Calculated properties

Crystal	Symmetry	Case	Functional	Remark	Formation energy [eV atom⁻¹]	experiment
trigonal ordered Ta0.25Nb0.75Co2	P3m1	ferromagnetic	LDA	doubtful: it includes the strain energy of another functional's geometry	-0.26	-
tetragonal tin oxide SnO2	P4_2/nmc	-	SCAN	-	-1.76	SnO2 (tetragonal, P42/mnm): formation enthalpy -580.7 kJ/mol (298 K)
hexagonal ZrBaSe3	P6_3/mmc	-	PBE	-	-1.62	-
orthorhombic BiMnBO4	Cmce	-	PBE+U	-	-2.15	-
rhombohedral copper gallium telluride CuGaTe2	R-3m	-	PET-OMAD-S (machine-learned potential)	-	-0.10	CuGaTe2 (I-42d): formation enthalpy -168.2 kJ/mol
trigonal AlBAs2	P-3m1	-	rVV10	-	0.18	-
HgZn7S6Se2	Cm	-	LDA	-	-0.78	-
orthorhombic ordered PtSi0.5Ge0.5	Pmc2_1	-	WC	doubtful: it includes the strain energy of another functional's geometry	-0.58	-